DFT results

When the aqueous cleavage of the Ga-O bond of Ga(OH)2(H2O)-OZn(OH)(H2O)2 (a cluster model of an oxide of In, Ga, Zn or Sn, such as IGZO or ITO) by F⁻ (3 further explicit waters, etchant at 1 mol/L, a path on which the metal first binds the new group) is calculated with r2SCAN-D4/SMD//B3LYP-D4 (remark: this method missed its lab check; includes the metal's uptake of water; the metal may hold too few waters; forms with a further bridge, which can be much lower, were left out), the Gibbs free energy of association of the separated reactants into the reactant complex at 25 °C is -9.3 kJ mol⁻¹, the G(TS1) − G(separated reactants) for Ga–F formation at 25 °C is 14.8 kJ mol⁻¹, the G$_{rel}$ of the intermediate after coordination of a new non-water ligand to the metal and before bond cleavage (25 °C, reference: separated reactants) is -10.9 kJ mol⁻¹, the Gibbs free energy of TS2 (Ga–O bond cleavage) relative to the separated reactants at 25 °C is 15.0 kJ mol⁻¹ and the ΔG of the product complex vs. separated reactants (25 °C) is 8.0 kJ mol⁻¹.

When Ge-H bond cleavage in GeH(SiH$_{3}$)(OH)-H (SiGe cluster model) by aqueous HF$_{2}$⁻ (microsolvated by 3 extra waters, 1 mol/L etchant, associative route) is calculated with LC-ωPBE-D3(BJ)/SMD//B3LYP-D4 (remark: this method missed its lab check), the Gibbs free energy of association of the separated reactants into the reactant complex at 25 °C is 24.4 kJ mol⁻¹, the Gibbs activation energy ΔG‡ of TS1 measured from the separate reactants (2 H transfers with formation of the Ge-F bond, 25 °C) is 47.6 kJ mol⁻¹, the Gibbs energy of the addition intermediate at 25 °C measured from the isolated reactants is 37.5 kJ mol⁻¹, the Gibbs energy change from the separated reactants to transition state 2 (Ge–H bond scission accompanied by hydrogen transfer) at 25 °C is 124.4 kJ mol⁻¹ and the ΔG of the product complex vs. separated reactants (25 °C) is 2.4 kJ mol⁻¹.